First-principles data

Formula	Symmetry	Case	Theory	Remark	Result
reaction NbH(Cp)* → NbH* + (Cp)* on Si-terminated NbSi2(10-12)	-	-	r2SCAN+rVV10//rev-vdW-DF2	the same calculation in rev-vdW-DF2 missed its lab check; no saddle, and the path may rise further	top of the proposed energy profile, referenced to the adsorbed reactant 2.70 eV
SrO termination of the clean tetragonal SrTiO3(001) surface	-	etch step PF3(g) → F (on 3 Sr and 1 Ti) + PF2 (on 1 O and 2 Sr) (PF3 breaking its P-F bond), 1.21 nm² surface cell	r2SCAN+rVV10	not checked against measurements	ΔE_rxn (separated reactants → product) -3.11 eV
solution reaction H2O + Ti(OH)3(OHf(OH)3) → Hf(OH)4 + Ti(OH)4 (solvent: water)	-	1 M undissociated species in pure water, implicit solvent only	r2SCAN-D4/SMD//B3LYP-D4	checked against only a few measurements	Δ_rG(25 °C) 15.8 kJ mol⁻¹
bare Si0.5Ge0.5(100), with buckled dimers (p(2×2))	-	reaction Ge2H6 → GeH2* + H* + GeH3* (in which further bonds part too), 1.22 nm² cell	HSE06-D3(BJ)//r2SCAN+rVV10	not checked against measurements; one random arrangement of the alloy; other bonds change too	ΔE_rxn (separated reactants → adsorbed products) -2.36 eV
H atom loss from gaseous AsHF to form AsF	-	-	r2SCAN-D4//ωB97X-D3(BJ)	not checked against measurements	0 K bond dissociation energy 2.78 eV
diamond cubic Si	Fd-3m	Ge on Si's site next to Zn on Si's site, charge -1, spin 1/2, about Cs symmetry, nucleus: Zn with 3 Si at 2.35 Å and 1 Ge at 2.55 Å, part of the defect, 2.55 Å from the atom with the most spin	PBEsol on HSE06 geometries	sensitive to the k-mesh	C_Q(⁶⁷Zn) 32.1 MHz; spin density integrated over the atom's Voronoi cell 0.093 electrons
amorphous oxide with a metal composition of In:Ga:Zn = 2:1:1	-	O atom (bonded to 4 In; 3.06 Å from the defect) at an O vacancy (charge 0; the missing O was bonded to 3 In; nearest metals In at 1.7 Å, In at 1.9 Å, In at 2.3 Å, In at 3.1 Å and Ga at 3.3 Å)	LAK on r2SCAN geometries	such values missed their lab check; a learned potential made the glass	¹⁷O quadrupolar coupling constant C_Q 2.60 MHz
wurtzite AlN	P63mc	interstitial Mo	HSE06 hybrid DFT	a lower state may be missing; this method missed its lab check on levels	E_ZPL (electron capture, initial charge +2) 2.89 eV; structural relaxation energy after a defect of charge +2 captures an electron 0.61 eV; mean energy of the phonons coupled to electron capture by a center of charge +2 93 meV; classical electron capture barrier ΔE_b (initial charge +2) 2.15 eV; PL peak position for radiative electron capture by the +2 charge state 2.28 eV; emission FWHM at 300 K for electron capture in charge state +2 0.58 eV
Σ13 (320) twin boundary in B20 CoSi	-	-	r2SCAN meta-GGA	not checked against measurements	grain boundary energy 1.446 J m⁻²; area-normalized excess volume 0.27 angstrom
Cu	Fm-3m	free-standing 1.07 nm thick (100) film, 6 atomic layers, with 7.8 O atoms/nm² adsorbed in an ordered layer on the top face	PBEsol on rescaled r2SCAN geometries	not checked against measurements	adsorption energy per O atom relative to ½ O2 (negative = bound, no ZPE) -1.98 eV
CoCp2 adsorbed on amorphous HfO2 with 6.7 OH per nm²	-	molecular adsorption, coverage 0.84 nm⁻²	ωB97M-V//r2SCAN+rVV10	not checked against measurements; one small patch, and a learned potential made the glass	electronic adsorption energy ΔE_ads, exothermic negative -1.12 eV
SiO2(101) (α-cristobalite, single SiOH: 4.9 nm⁻²)	-	C atom (in C8H19N2OW; bonded to 3 H and C; one of 6 alike) of the adsorbed product of the step O-W(NtBu)2(NMe2)* + H2O → O-W(NtBu)2(OH)* + HNMe2 (earlier: W(NtBu)2(NMe2)2 binds at O-H and loses NMe2 as HNMe2), θ = 0.61 nm⁻²	r2SCAN on r2SCAN+rVV10 geometries	the product may have lower forms	Bader effective charge of carbon in the ground state 0.07 e; Bader charge on C in the core-hole state, including the charge of the hole -1.08 e; gain in QTAIM electron population of the adsorbate due to the core hole (exaggerates the charge transfer) 0.09; spread of the C 1s initial-state shifts across like atoms (highest minus lowest) 0.16 eV
amorphous InGaZnO4 of low density (5.53 g/cm³)	-	O atom (bonded to 2 Ga and 1 Zn at 1.87 to 1.97 Å), defect-free, quenched sample 3	r2SCAN meta-GGA	such values missed their lab check; a learned potential made the glass	¹⁷O quadrupolar coupling constant C_Q 4.83 MHz; EFG asymmetry parameter η 0.35
SiO2 on Si(001) under 1.5% biaxial tension	-	Si dangling bond (backed by three Si, a model of the Pb1 centre) (charge +1; 1.4 Å into the Si from the interface; nearest its centre are Si at 0.0 Å, Si at 2.3 Å and Si at 2.3 Å) in a stack	PBEsol on HSE06 geometries	atoms' shifts narrowly missed their lab check; one small model of the interface	initial-state contribution to the defect-induced Si 2p binding-energy shift of an atom 3.3 Å from the defect's center 0.53 eV; initial-state contribution to the defect-induced Si 2p binding-energy shift of an atom 3.7 Å from the defect's center 0.36 eV; initial-state contribution to the defect-induced O 1s binding-energy shift of an atom 3.7 Å from the defect's center 0.39 eV; initial-state Si 2p binding-energy shift caused by the defect (mean over 2 atoms 3.9 Å from the defect's centre, the 3rd highest in value of 3 sorts there) 0.30 eV; initial-state Si 2p binding-energy shift caused by the defect (mean over 2 atoms 3.9 Å from the defect's centre, the 2nd highest in value of 3 sorts there) 0.38 eV; defect-induced Si 2p core-level binding energy shift (initial-state approximation, single atom at 3.9 Å from the defect centre, highest-valued of 3 groups there) 0.43 eV
ScAl7N8	Cm	interstitial Na, an ordered alloy	DD-RSH-CAM	this charge state isn't settled	shortest Na–N bond length, q = -1 2.15 angstrom; shortest Na–N bond length, q = -2 2.13 angstrom
bare (110) face of NiAl	-	I atom (bonded to 2 Ni and Al of the surface; one of 3 alike) of reacted SiI4 (split into Si (on Al and Ni) and 4 × I (on Al and Ni)), θ = 1.08 nm⁻²	RPBE ΔSCF on r2SCAN+rVV10 geometries	its lab check passed, but had no case like this; other products may be lower	binding energy of the I 3d5/2 photoemission line (zero at the Fermi level, calibrated using one measured line) 619.95 eV
monoclinic ZrO2 in P21/c symmetry with an Si fraction of 6.25% on the cation sites, dopants occupying neighbouring cation planes in turn, the planes normal to c of the polar phase	-	no applied stress or strain, modeled with a Zr30Si2O64 cell	r2SCAN+rVV10	the monoclinic phase is strongly distorted	Bader charge of Si (average) 3.30 e; Bader charge of Zr (average) 2.68 e; Bader charge of O (average) -1.36 e
gas-phase reaction Ti(OEt)4 → TiH(OEt)3 + MeCHO	-	-	r2SCAN-D4//PBE0-D3(BJ)	not checked against measurements	enthalpy change of the reaction at 298 K 218.5 kJ mol⁻¹
bare Ru(0001)	-	reaction Hf(OtBu)4 → C16H35HfO4* + H* (by C-H scission; Hf(OtBu)4 = tetrakis(tert-butoxo)hafnium), 1.57 nm² cell	optB88-vdW//r2SCAN+rVV10	r2SCAN+rVV10 missed its lab check on barriers	activation energy E_a referenced to the adsorbed state 0.66 eV; E_TS relative to the separated reactants -1.72 eV
surface reaction CH3CHCO(ads) + O(ads) → CH2CHCO(ads) + OH(ads) on Co(0001)	-	-	r2SCAN+rVV10//rev-vdW-DF2	the same calculation in rev-vdW-DF2 missed its lab check	transition-state energy relative to the separately adsorbed reactants 1.24 eV
wurtzite Al0.75Sc0.25N with La on 8.33% of the cation sites	-	(0001) film at -2% biaxial strain, one quasi-random Al32Sc12La4N48 cell	r2SCAN+rVV10	-	cell volume normalised by the number of cation sites 23.40 Å3; c/a 1.610; mean wurtzite internal parameter u 0.3843; half the trace of the in-plane stress tensor (tensile positive) -6.3 GPa
polar orthorhombic (Pca21) Hf0.5Zr0.5O2 with Sc on 12.5% of the cation sites and compensating vacancies on 3.12% of the O sites	-	zero pressure, single Hf14Zr14Sc4O62 SQS realization, uniform (no nucleation or domain walls) switching through the tetragonal phase	DFT-LDA	not checked against measurements	polarization reversal barrier 20.0 meV per formula unit; relative energy of the reversed state (initial state = 0, dopants not redistributed) 8.9 meV per formula unit; spontaneous polarization P_s (half the switched charge along c) 41.6 μC cm⁻²
bare (100) face of TiN	-	reaction MoCl5 → MoCl4* + Cl* at a full inhibitor layer of acetic acid (bound by AcOH → C2H3O2* + ½ H2; 5.6 per nm²), 1.78 nm² supercell	rev-vdW-DF2//r2SCAN+rVV10	not checked against measurements; from a constrained structure, not a true saddle	E_TS relative to the separated reactants 1.03 eV; increase in TS energy caused by the inhibitor, relative to the uninhibited surface, each at its best site 5.86 eV
gaseous Ni(NH3)	-	name: amminenickel	r2SCAN-D4//ωB97X-D3(BJ)	not checked against measurements; a ground state's spin is unsure	adiabatic ionization energy 6.08 eV; EA_ad (anion is a loosely bound fragment complex) 0.55 eV
hexagonal SnTaS2	P63/mmc, hexagonal	at the r2SCAN equilibrium geometry	r2SCAN + Boltzmann transport with a constant mean free path	not checked against measurements	orbital magnetoresistance with the field perpendicular to the current (three-axis average, field × mean free path = 100 T nm) 1.8 %; orbital magnetoresistance with the field perpendicular to the current (three-axis average, field × mean free path = 1000 T nm) 24 %; ordinary (orbital) longitudinal magnetoresistance averaged over three axes at a field–mean-free-path product of 100 T nm 0.65 %; ordinary (orbital) longitudinal magnetoresistance averaged over three axes at a field–mean-free-path product of 1000 T nm 4.7 %
O vacancy occupied by a single H atom in amorphous In-Ga-Zn-O (In:Ga:Zn = 1:3:2)	-	defect charge -1, Ga–H bond of 1.57 Å, H to nearest O 2.48 Å	r2SCAN meta-GGA	a learned potential made the glass; this method's wavenumbers just missed their lab check	ω_max of H (harmonic) 1910 cm⁻¹; Bader charge of the hydrogen atom -0.47 e
the reaction CH2CH* → CH2* + CH* on Si-terminated Mo5Si3(110)	-	-	RPBE//rev-vdW-DF2	-	activation energy from the adsorbed reactant 0.97 eV
the gas-phase silylation Ru(acac)2(CO)2 + Si2H6 → Ru(SiH3)(acac)(CO)2 + SiH3OC(CH3)(CHC(CH3)(O))	-	acac: acetylacetonate	r2SCAN-D4//ωB97X-D3(BJ)	not checked against measurements	ΔH of reaction at 298 K -16.8 kJ mol⁻¹
Pt_Rh defect 4.3 Å beneath the Al/Rh-terminated (110) surface of RhAl	-	-	RPBE on rescaled rev-vdW-DF2 geometries	the same calculation in rev-vdW-DF2 missed its lab check on pure metals	substitution energy of Pt for Rh relative to bulk Pt and bulk Rh 0.29 eV
gas-phase dissociation AlMe(NHMe)⁻ → AlMe + NHMe⁻	-	-	ωB97M-V//ωB97X-D3(BJ)	not checked against measurements	dissociation energy at 0 K 3.16 eV
C2H4 adsorbed on the Ni(111) surface	-	-	r2SCAN+rVV10//rev-vdW-DF2	the same calculation in rev-vdW-DF2 missed its lab check	adsorbate binding energy (negative = attractive) -1.29 eV; energy of formation from CH4(g) and H2(g) 1.33 eV
superlattice built from repeated rutile TiO2/SiO2 (100) bilayers	-	alternating 1 and 3 cation layers, stress-free, space group P2/m	DD-PBE0 on r2SCAN+rVV10 geometries	not checked against measurements	theoretical energy gap 3.25 eV